First-principles data

Calculations on CaIn2P2 (P63/mmc) with HSE06 with spin-orbit coupling where it matters, at 300 K yield a conduction-band DOS effective mass from HSE06 of 0.58 m_e.
Calculations on orthorhombic ZrSnTe4 (Cmc21) with HSE06 with spin-orbit coupling where it matters, at 300 K yield a conduction-band DOS effective mass from HSE06 of 0.77 m_e.
With HSE06 with spin-orbit coupling where it matters, at 300 K, we obtain for tetragonal ZnAu2SnS4 (I-42m) a conduction-band DOS effective mass from HSE06 of 0.09 m_e.
With HSE06 with spin-orbit coupling where it matters, at 300 K, we obtain for orthorhombic ZnGaON (Pmc21) a conduction-band DOS effective mass from HSE06 of 0.21 m_e.